{"compound": "α-cristobalite SiO₂(101) surface with 4.9 single silanol groups per nm²", "system": "band of the Hf-O stretch of OH bonded to Hf (mixed with the motion of the slab's own bonds; the highest in wavenumber of 3 such; one mode per cell) at the reacting site before the step Hf-O-H* + ZnEt2 → Hf-O-ZnEt* + C2H6 (earlier: HfCl4 binds at O-H and loses Cl as HCl, then H2O replaces the grafted group's Cl with OH, releasing HCl (three times)), cell covering 1.6 square nanometres", "method": "DFT (PBEsol)", "remark": "not checked against measurements; less sure, as it couples to atoms that were held; rough, from few k-points", "infrared intensity per cell, sum of the two in-plane polarizations [km/mol]": 96}